DFT results

crystal; symmetry; case; theory; remark; result
zinc-blende GaAs; F-43m; N on As's site next to a vacancy of As, charge -1; DFT-r2SCAN; -; "Q_As (Bader, single atom at r = 3.2 Å from the defect centre) -0.66 e; mean QTAIM charge q(As) of 2 atoms 3.4 Å from the centre of the defect -0.68 e; Q_Ga (Bader, single atom at r = 3.8 Å from the defect centre) 0.88 e; Q_Ga (Bader, single atom at r = 4.0 Å from the defect centre) 0.47 e; Q_Ga (Bader, single atom at r = 4.2 Å from the defect centre) 0.65 e; Q_Ga (Bader, single atom at r = 4.3 Å from the defect centre) 0.64 e"
AlN; P63mc; As on Al's site at the I1 stacking fault on (0001), charge 0; DFT-r2SCAN; -; "arsenic Bader net charge at the nearest site to the fault plane 1.30 e; nearest-neighbor distance of As on the site nearest the fault plane 1.936 angstrom; net atomic charge of As from Bader analysis, far from the fault 1.31 e; nearest-neighbor distance of As far from the fault 1.942 angstrom; relaxation volume at a bulk-like site far from the fault plane 7.3 Å3"
clean InAs(110); -; "surface As atom (bonded to 3 In; level with the surface's top heavy atom; one of 6 alike)"; r²SCAN on r²SCAN+rVV10 geometries; -; "ground-state q_Bader(As) -0.66 e; atoms-in-molecules (AIM) charge on As with the core vacancy present and its charge counted -0.71 e"
GaN; P63mc; As substituting for Ga at an extrinsic stacking fault (ESF) on (0001), net charge 0 e; DFT-r2SCAN; -; "arsenic Bader net charge at the nearest site to the fault plane 1.31 e; nearest-neighbor distance of As on the site nearest the fault plane 2.005 angstrom; net atomic charge of As from Bader analysis, far from the fault 1.35 e; nearest-neighbor distance of As far from the fault 1.947 angstrom; relaxation volume at a bulk-like site far from the fault plane 6.3 Å3"
wurtzite OZn; -; As-for-Zn substitution (As_{Zn}), charge +1, atom: As with 3 O at 1.84 Å, part of the defect; DFT-r2SCAN; -; As Bader charge q (ground state) 1.68 e
Si; P63/mmc; substitutional arsenic atom occupying the silicon site at the (0001) stacking fault of type I3 (T2), net charge +1 e; r²SCAN (VASP); -; "arsenic Bader net charge at the nearest site to the fault plane -1.1 e; minimum As–Si separation for the site nearest the fault plane 2.415 angstrom; As off-site displacement (site nearest the fault plane) 0.00 angstrom; net atomic charge of As from Bader analysis, far from the fault -1.1 e; shortest As–Si bond length far from the fault 2.415 angstrom; As off-site displacement (far from the fault plane) 0.01 angstrom"
InP; F-43m; substitutional As solute on the P site at a coherent (111) twin boundary, rotational twin, charge state 0; r²SCAN (VASP); -; "arsenic Bader net charge at the nearest site to the fault plane -0.7 e; minimum As–In separation for the site nearest the fault plane 2.629 angstrom; As off-site displacement (site nearest the fault plane) 0.00 angstrom; net atomic charge of As from Bader analysis, far from the fault -0.7 e; shortest As–In bond length far from the fault 2.630 angstrom; As off-site displacement (far from the fault plane) 0.00 angstrom"
CuAu-I ordered In0.5Ga0.5As; P-4m2; H-C pair (H_{i}–C_{As}), In and Ga in alternate (001) planes (the real alloy is mostly random), charge 0, atom: As with 2 Ga at 2.41 to 2.51 Å and 2 In at 2.65 to 2.66 Å, 3.4 Å from the defect; DFT-r2SCAN; -; "As Bader charge q (ground state) -0.69 e; Bader charge difference Δq of As (defective minus pristine crystal) 0.00 e"
4H-CSi; -; vacancy-As pair (V_{C}–As_{Si}), 4H polytype, charge -1, on the C site with 4 Si at 1.89 Å and the Si site with 4 C at 1.89 to 1.90 Å, atom: As with 3 C at 1.99 to 2.00 Å, part of the defect; DFT-r2SCAN; the vacancy's electrons may be shared out unevenly; As Bader charge q (ground state) 0.69 e
bare (0001)-oriented ruthenium surface; -; As atom (bonded to 3 Ru of the surface) of reacted AsH3 (split into As (on Ru) and 3 × H (on Ru)), surface coverage 0.99 nm⁻²; r²SCAN on r²SCAN+rVV10 geometries; other products may be lower; "ground-state q_Bader(As) 0.01 e; atoms-in-molecules (AIM) charge on As with the core vacancy present and its charge counted -0.28 e; increase in the adsorbate's Bader electron population with the core hole (an overestimate of the charge transfer) 1.29"
α-quartz O2Si; P3221; S-As pair (S_{O}–As_{Si}), charge +1, atom: As with 3 O at 1.69 to 1.70 Å and 1 S at 2.10 Å, part of the defect; DFT-r2SCAN; -; As Bader charge q (ground state) 2.37 e
Rh; Fm-3m; cleavage through a sheet of As on Rh sites in the (111) plane, 4.0 As per nm² or 1 per 4 primitive cells of the plane, neutral cell, cut between atomic planes 2.19 Å apart, with As in the crystal before cleaving; DFT-r2SCAN; -; "As Bader charge 0.21 e; d_min(As-Rh) 2.689 angstrom; out-of-plane expansion at the sheet 0.04 angstrom"
zinc-blende AlAs; F-43m; Ge on Al's site, charge +1, atom: As with 1 Ge at 2.46 Å and 3 Al at 2.49 Å, 2.5 Å from the defect; DFT-r2SCAN; -; "As Bader charge q (ground state) -1.51 e; Bader charge difference Δq of As (defective minus pristine crystal) 0.50 e"
zinc-blende BAs; -; Zn on B's site, charge -1; DFT-r2SCAN; -; "mean QTAIM charge q(As) of 4 atoms 2.3 Å from the centre of the defect -0.28 e; mean QTAIM charge q(B) of 11 atoms 3.4 Å from the centre of the defect 0.18 e"
W; Im-3m; substitutional As solute on the W site at a coherent (112) twin boundary; DFT-r2SCAN; -; "arsenic Bader net charge at the nearest site to the fault plane -0.73 e; nearest-neighbor distance of As on the site nearest the fault plane 2.744 angstrom; net atomic charge of As from Bader analysis, far from the fault -0.72 e; nearest-neighbor distance of As far from the fault 2.76 angstrom; relaxation volume at a bulk-like site far from the fault plane -1.3 Å3"